First-principles data

DFT-r2SCAN gives the (11-20) surface plane of H₂Cd₂O₂BrCl (P3m1) (7.4 Å slab) (remark: doubtful: it includes the strain energy of another functional's geometry) a specific surface energy of 0.4 J/m². TPSS gives a 2D form of 3R-molybdenum diselenide (R3m) (thickness of 2 layers) a harmonic average of the effective mass of holes over crystal directions of 1.291 m_e. WC predicts that Li₄Mn₃FeAs₄O₁₆ (Pm) (remark: not the ground state; doubtful: the gap is so narrow that the bands may be crossed or inverted) has a calculated E_gap of 0.1 eV. DFT-r2SCAN predicts that a 2D form of SiSeS has an electron affinity χ of 3.1 eV.